Calculated properties

compound & space group & system & theory & bulk elastic modulus [GPa] & lab value \\
\hline
trigonal CrTiMoN$_{3}$ & P3m1 & - & PET-OMat-S (machine-learned potential) & 253 & - \\
tetragonal LaSc$_{2}$S$_{4}$I & P4/mmm & - & PET-OMAD-S (machine-learned potential) & 50 & - \\
trigonal CdHgSeTe & P3m1 & - & PET-OMAD-S (machine-learned potential) & 44 & - \\
InSb & F-43m & on the lattice of GaSb & PET-OMat-S (machine-learned potential) & 84 & unstrained InSb (zincblende, F-43m): bulk modulus = 46.5 GPa (ultrasonic) \\
hexagonal IrRhCu$_{6}$ & P$\bar{6}$m2 & - & PET-OMat-S (machine-learned potential) & 170 & - \\
orthorhombic YSc$_{2}$InN$_{4}$ & Cccm & - & PET-MAD-S 1.6+D3(BJ) (machine-learned potential) & 180 & - \\
trigonal ordered GaTe$_{0.5}$Se$_{0.5}$ & P$\bar{3}$m1 & - & PBE+D3(BJ) & 28 & - \\
trigonal ZrTiS$_{2}$Se$_{2}$ & P3m1 & - & r2SCAN+rVV10 & 37 & - \\
tetragonal Ga$_{4}$Sb$_{3}$Bi & P$\bar{4}$m2 & - & GGA-PBE & 42 & - \\
cubic RbSnI$_{3}$ & Pm$\bar{3}$m & - & PET-OMAD-S (machine-learned potential) & 15 & - \\
zinc-blende Sn$_{0.5}$Ge$_{0.5}$ & - & - & GFN1-xTB (tight binding) & 65 & - \\
TiO2 & P42/mnm & on the lattice of SnO2 & rigid-ion Morse (force field) & 108 & unstrained TiO2 (rutile, P42/mnm): bulk modulus = 213.6 GPa (single crystal, 298 K, isothermal, ultrasonic) \\
rhombohedral NiCoAl$_{2}$ & R3m & - & PET-OMat-S (machine-learned potential) & 130 & - \\
P3Sb & Pm & - & GGA-PBEsol & 53 & - \\
tetragonal Ba$_{2}$SnPbO$_{6}$ & P4/mmm & - & PBE+D3 & 122 & - \\
tetragonal TaAl & P4/mmm & - & PET-OMat-S (machine-learned potential) & 153 & - \\
tetragonal Cd$_{5}$S$_{2}$Se$_{2}$Te & I$\bar{4}$m2 & - & PET-OMat-S (machine-learned potential) & 45 & - \\
orthorhombic InGaAlAs$_{3}$ & Fdd2 & - & GFN1-xTB (tight binding) & 57 & - \\
antiperovskite Sr3PbO & Pm-3m & - & GGA-PBEsol & 46 & - \\
rhombohedral Rb$_{2}$Cs$_{2}$PCl & R$\bar{3}$m & - & PET-MAD-S 1.6 (machine-learned potential) & 11 & - \\
LiIrGa2 & Fm-3m & - & DFT-LDA & 144 & - \\
orthorhombic TaInB$_{4}$ & Pmmm & - & MACE-MPA-0 (machine-learned potential) & 204 & - \\
orthorhombic MgFeF$_{4}$ & Cmmm & - & GGA-PBE & 89 & - \\
tetragonal PbCdSSe & P4/mmm & - & MACE-MPA-0 (machine-learned potential) & 50 & - \\
B2NP & R3m & - & GGA-PBEsol & 223 & - \\
tetragonal PdO & P42/mmc & - & GGA-PBEsol & 184 & - \\
MgGeN2 & P3m1 & - & r²SCAN & 144 & - \\
cubic CaTe$_{2}$ & Pa$\bar{3}$ & - & PET-OMat-S+D3(BJ) (machine-learned potential) & 34 & - \\
zinc-blende GaN & F$\bar{4}$3m & - & GFN1-xTB (tight binding) & 97 & GaN (hexagonal, P63mc): bulk modulus = 188 GPa \\
YNiBi & F-43m & on the lattice of YPtBi & GGA-PBEsol & 51 & - \\
Ga3AlP4 & P-4m2 & - & GGA-PBE & 78 & - \\
rhombohedral Ga$_{4}$BAs$_{2}$Sb$_{3}$ & R3m & - & PET-MAD-S 1.6 (machine-learned potential) & 62 & - \\